First-principles data

- a-InGaZnO4 obtained at a quenching rate of 270 K ps⁻¹, O atom (neighbours Ga at 1.87 Å (which has 5 O), In at 2.05 Å (5 O), In at 2.14 Å (6 O); 1.94 Å from the defect) at an O vacancy (charge +2; the missing O was bonded to 3 In; nearest metals In at 2.3 Å, In at 2.5 Å, In at 2.7 Å, In at 3.2 Å and Ga at 3.5 Å): r2SCAN with a full core hole (remark: such values missed their lab check; a learned potential made the glass) O K-edge absorption onset shift relative to the same atom without the defect -1.40 eV, O K-edge NEXAFS centroid shift referenced to the same atom without the defect 0.23 eV